Computed values

## the gas-phase ion-pair formation e⁻ + SbOF → SbF⁺ + O⁻ + e⁻
B2GP-PLYP-D3(BJ)//ωB97X-D3(BJ) results
remark: not checked against measurements
thermochemical threshold E$_{th}$(0 K): 11.95 eV

## the gas-phase ion-pair formation e⁻ + InH2(SiMe3) → InH(SiMe3)⁺ + H⁻ + e⁻
ωB97M-V//ωB97X-D3(BJ) results
remark: not checked against measurements
thermochemical threshold E$_{th}$(0 K): 7.89 eV

## gas-phase dissociative ionization e⁻ + MeNO2 → CH2NO2⁺ (rearranged) + H + 2 e⁻, parent molecule: nitromethane
ωB97M-V//ωB97X-D3(BJ) results
thermochemical threshold E$_{th}$(0 K): 13.46 eV

## dissociative electron capture by gaseous HNO to give NO + H⁻
r²SCAN-D4//ωB97X-D3(BJ) results
remark: not checked against measurements
thermochemical threshold E$_{th}$(0 K): 1.20 eV

## dissociative electron ionisation of an isolated GaF(NH$_{2}$) molecule into GaF⁺, neutral NH$_{2}$ and 2 outgoing electrons
ωB97M-V//ωB97X-D3(BJ) results
remark: not checked against measurements
thermochemical threshold E$_{th}$(0 K): 11.75 eV

## the gas-phase ion-pair formation e⁻ + MoF5(NHtBu) → MoF5⁻ + NHtBu⁺ (rearranged) + e⁻
B2GP-PLYP-D3(BJ)//ωB97X-D3(BJ) results
remark: not checked against measurements
thermochemical threshold E$_{th}$(0 K): 4.15 eV

## the gas-phase dissociative ionization e⁻ + ZnMe(OtBu) → Zn(OtBu)⁺ + CH3 + 2 e⁻
B2GP-PLYP-D3(BJ)//ωB97X-D3(BJ) results
remark: not checked against measurements
thermochemical threshold E$_{th}$(0 K): 11.14 eV

## gas-phase dissociative ionization e⁻ + CF3C≡CF → CF3CC + F⁺ + 2 e⁻, parent molecule: tetrafluoropropyne
PBE0-D3(BJ)//ωB97X-D3(BJ) results
thermochemical threshold E$_{th}$(0 K): 23.16 eV

## the gas-phase ion-pair formation e⁻ + AlH3(py) → AlH2(py)⁺ + H⁻ + e⁻, py: pyridine
CCSD(T)//ωB97X-D3(BJ) results
remark: not checked against measurements
thermochemical threshold E$_{th}$(0 K): 7.93 eV

## the gas-phase dissociative ionization e⁻ + CoCp(CO)(PH3) → CoCp(PH3)⁺ + CO + 2 e⁻
B2GP-PLYP-D3(BJ)//ωB97X-D3(BJ) results
remark: not checked against measurements; the double hybrid and the other functionals disagree
thermochemical threshold E$_{th}$(0 K): 9.23 eV

## the gas-phase dissociative ionization e⁻ + WO(NH2)2 → W(NH2)2 + O⁺ + 2 e⁻
B2GP-PLYP-D3(BJ)//ωB97X-D3(BJ) results
remark: not checked against measurements; a ground state's spin is unsure
thermochemical threshold E$_{th}$(0 K): 21.95 eV

## dissociative electron capture by SiH$_{3}$(OAc) in the gas phase giving SiH$_{3}$ + OAc⁻
B2GP-PLYP-D3(BJ)//ωB97X-D3(BJ) results
remark: not checked against measurements
thermochemical threshold E$_{th}$(0 K): 1.67 eV

## gas-phase ion-pair formation e⁻ + GaMe → Ga⁺ + CH3⁻ + e⁻
r²SCAN-D4//ωB97X-D3(BJ) results
remark: not checked against measurements
thermochemical threshold E$_{th}$(0 K): 8.79 eV

## the gas-phase dissociative electron attachment e⁻ + Si(NC4H8) → Si + NC4H8⁻, ligand: pyrrolidino
PBE0-D3(BJ)//ωB97X-D3(BJ) results
remark: not checked against measurements
thermochemical threshold E$_{th}$(0 K): 3.38 eV

## gas-phase dissociative electron attachment e⁻ + SiMe3(dmp) → SiMe3⁻ + dmp, dmp: 3-dimethylaminopropyl
ωB97M-V//ωB97X-D3(BJ) results
remark: not checked against measurements
thermochemical threshold E$_{th}$(0 K): 2.98 eV

## ionizing collision of an electron with a free MoF$_{3}$(NH$_{2}$) molecule producing MoF$_{2}$(NH$_{2}$) + F⁺ + 2e
r²SCAN-D4//ωB97X-D3(BJ) results
remark: not checked against measurements
thermochemical threshold E$_{th}$(0 K): 22.27 eV

## the gas-phase dissociative electron attachment e⁻ + GeHMeCl2 → GeHCl2⁻ + CH3
CCSD(T)//ωB97X-D3(BJ) results
remark: not checked against measurements
thermochemical threshold E$_{th}$(0 K): 0.41 eV

## gas-phase dissociative ionization e⁻ + TiCl3(OSiMe3) → TiCl2(OSiMe3) + Cl⁺ + 2 e⁻
PBE0-D3(BJ)//ωB97X-D3(BJ) results
remark: not checked against measurements
thermochemical threshold E$_{th}$(0 K): 16.94 eV

## gas-phase dissociative electron attachment e⁻ + AsH2(NEtMe) → AsH2 + NEtMe⁻
ωB97M-V//ωB97X-D3(BJ) results
remark: not checked against measurements
thermochemical threshold E$_{th}$(0 K): 1.64 eV

## dissociative electron attachment to gas-phase MoO(OH)$_{2}$ producing MoO(OH)⁻ and OH
r²SCAN-D4//ωB97X-D3(BJ) results
remark: not checked against measurements; a ground state's spin is unsure
thermochemical threshold E$_{th}$(0 K): 3.57 eV

## the gas-phase dissociative electron attachment e⁻ + RuHF3 → RuHF2⁻ + F
CCSD(T)//ωB97X-D3(BJ) results
remark: not checked against measurements; a ground state's spin is unsure
thermochemical threshold E$_{th}$(0 K): 1.12 eV

## the gas-phase dissociative ionization e⁻ + WF3Cl3 → WF3Cl2 + Cl⁺ + 2 e⁻
CCSD(T)//ωB97X-D3(BJ) results
remark: not checked against measurements; some of this molecule's thresholds have a large triples correction
thermochemical threshold E$_{th}$(0 K): 15.49 eV

## the gas-phase dissociative ionization e⁻ + Ni(CO)3(PH3) → Ni(CO)2(PH3)⁺ + CO + 2 e⁻
PBE0-D3(BJ)//ωB97X-D3(BJ) results
remark: not checked against measurements; the double hybrid and the other functionals disagree
thermochemical threshold E$_{th}$(0 K): 8.32 eV

## the gas-phase ion-pair formation e⁻ + VO(OMe) → VO⁺ + OCH3⁻ + e⁻
PBE0-D3(BJ)//ωB97X-D3(BJ) results
remark: not checked against measurements
thermochemical threshold E$_{th}$(0 K): 9.80 eV